Computed values

- monoclinic Ba2LaNbO6 (C2/m), biaxial ε∥ = -1%, (100) plane: DFT-PBE longest distance from Ba to its first shell of neighbours 2.836 Å, strain normal to the (100) plane 0.728 %
- orthorhombic BaI2, +0.75% [100] uniaxial strain: DFT-PBE longest distance from Ba to its first shell of neighbours 3.643 Å, mean transverse strain -0.267 %
- tetragonal BaZrO3 (I4/mcm), [001] axis strained by -1.5%, remaining dimensions unchanged: DFT-PBEsol (remark: doubtful) longest distance from Ba to its first shell of neighbours 3.024 Å
- monoclinic Ba2Sr2Sn3Si5 (Cm), biaxial ε∥ = -1%, (001) plane: DFT-r2SCAN longest distance from Ba to its first shell of neighbours 3.436 Å, strain normal to the (001) plane 0.352 %
- orthorhombic Ba3SrZr2O8 (Amm2), +3% [001] uniaxial strain: DFT-r2SCAN longest distance from Ba to its first shell of neighbours 2.939 Å, mean transverse strain -0.662 %
- Ba2SrTi3O9 (Cm), +0.75% biaxial strain in the (001) plane: DFT-PBEsol longest distance from Ba to its first shell of neighbours 2.913 Å, strain normal to the (001) plane -0.692 %
- orthorhombic BaSrTi2O6 (Amm2), biaxial ε∥ = +3%, (001) plane: DFT-PBE longest distance from Ba to its first shell of neighbours 2.920 Å, strain normal to the (001) plane -3.940 %
- monoclinic ordered Ba0.5Sr0.5Si2 (P2/m), biaxial ε∥ = +1.5%, (010) plane: DFT-PBEsol longest distance from Ba to its first shell of neighbours 3.270 Å, strain normal to the (010) plane -0.782 %
- monoclinic BaNi2GeAs (C2/m), +1% [010] uniaxial strain: DFT-PBEsol longest distance from Ba to its first shell of neighbours 3.780 Å, mean transverse strain -0.310 %
- orthorhombic Ba4Ti3O10 (Cmce): DFT-r2SCAN longest distance from Ba to its first shell of neighbours 2.888 Å
- orthorhombic Ba2ScTaO6 (Pmm2), +3% [100] uniaxial strain: DFT-r2SCAN longest distance from Ba to its first shell of neighbours 3.079 Å, mean transverse strain -0.733 %
- Ba4Mg2In2Si3Ge (Fmm2), -1% uniaxial strain along [001]: DFT-PBEsol longest distance from Ba to its first shell of neighbours 3.660 Å, mean transverse strain 0.245 %
- BaTiO3 (Amm2): DFT-PBE longest distance from Ba to its first shell of neighbours 3.067 Å
- Ba2TiSnO6 (Pmm2): DFT-PBE longest distance from Ba to its first shell of neighbours 2.983 Å
- cotunnite-type BaBr2, under 8 GPa pressure: DFT-PBEsol longest distance from Ba to its first shell of neighbours 3.403 Å, change in volume -17.28 %
- triclinic Ba4Hf3ZrS12 (P-1), -1% [001] uniaxial strain: DFT-r2SCAN longest distance from Ba to its first shell of neighbours 3.444 Å, mean transverse strain 0.275 %
- orthorhombic Ba4CaZr5O15 (Cmmm), -1% [001] uniaxial strain: DFT-PBE longest distance from Ba to its first shell of neighbours 3.104 Å, mean transverse strain 0.212 %
- monoclinic CsBaSb4 (Pm), biaxial ε∥ = -1%, (100) plane: DFT-PBE longest distance from Ba to its first shell of neighbours 4.273 Å, strain normal to the (100) plane 0.807 %
- perovskite BaZrS3 (Pnma), biaxial ε∥ = -3%, (010) plane: DFT-PBE longest distance from Ba to its first shell of neighbours 3.559 Å, strain normal to the (010) plane 2.629 %
- orthorhombic BaZnF4 (Cmc2_1), -0.5% [100] uniaxial strain: DFT-r2SCAN longest distance from Ba to its first shell of neighbours 3.006 Å, mean transverse strain 0.236 %
- BaMoP2O8 (C2/m), +2% uniaxial strain along [001]: DFT-PBEsol longest distance from Ba to its first shell of neighbours 3.144 Å, mean transverse strain -0.494 %
- orthorhombic BaSrHfTiO6 (Pmmm), biaxial ε∥ = -1%, (100) plane: DFT-PBEsol longest distance from Ba to its first shell of neighbours 2.867 Å, strain normal to the (100) plane 0.552 %
- orthorhombic Ba2TiPbO6 (Amm2): DFT-r2SCAN longest distance from Ba to its first shell of neighbours 3.031 Å
- orthorhombic BaPbZr2O6 (Pmm2), biaxial ε∥ = -3%, (001) plane: DFT-PBEsol longest distance from Ba to its first shell of neighbours 3.265 Å, strain normal to the (001) plane 3.662 %